1. c-boron nitride, nearest-neighbor O_N–S_N pair, charge +1, spin 1/2, about Cs symmetry, nucleus: B with 2 N at 1.47 Å and 1 S at 1.70 Å, with the most spin: PBEsol on HSE06 geometries (remark: this charge is never the stable one) isotropic ¹¹B hyperfine coupling a 35.7 MHz, axial ¹¹B hyperfine coupling b (A∥ = a + 2b) 30.7 MHz, quadrupole coupling eQVzz/h of ¹¹B -1.11 MHz, net spin on the atom (in its Voronoi cell) 0.357 electrons
2. hydroxylated (101) face of α-cristobalite SiO2 with 4.9 OH nm⁻² present as single silanols, band of the symmetric Ru-C stretch of CH bonded to two C and Ru (mixed with the skeletal bend at Ru bonded to seven C and O; one mode per cell) at the reacting site after the step O-H* + RuCpEt(CO)2 → O-Ru(C5H5)(CO)2* + C2H6, 1.6 nm² per periodic cell: DFT-PBEsol (remark: the product may have lower forms) mean length of the stretching bonds 2.272 Å
3. interstitial hydrogen near the interface between amorphous HfO2 and the underlying amorphous In2O3, z = 0.9 Å into a-In2O3 (z = 0 at interface 1), nearest bonded atoms 1 O at q = +1 and 1 In at q = -1: DFT-HSE06 (remark: one site in one model; shallow levels aren't counted) stable charge across the gap of amorphous In2O3 1 e
4. monoclinic hafnia, nearest-neighbor Y_Hf–Y_Hf pair, charge -1, spin 1/2, about C1 symmetry, nucleus: Hf with 7 O at 2.05 to 2.21 Å, 2.09 Å from the atom with the most spin: r2SCAN on HSE06 geometries (remark: a lower, rearranged state exists; the isotropic part lacks core polarization) isotropic ¹⁷⁷Hf hyperfine coupling a -21.1 MHz, axial ¹⁷⁷Hf hyperfine coupling b (A∥ = a + 2b) -0.69 MHz